Computed values

DFT (r2SCAN) run on Pd2IrAsTe2 (Pnma, orthorhombic) finished: volume = 20.0 Å³ per atom
DFT (r2SCAN) run on (101) La3Zn3As3N2 surface (P21/m, monoclinic) finished: adsorption energy of whole CH4 in r2SCAN = -0.16 eV
DFT (r2SCAN) run on AgScInO3(OH) (P21/m, monoclinic) finished: net magnetic moment = 0.00 μB per atom
DFT (r2SCAN) run on intermetallic IrAg71Al8 (P4/m, tetragonal) finished: shear modulus = 29 GPa, Young's modulus = 81 GPa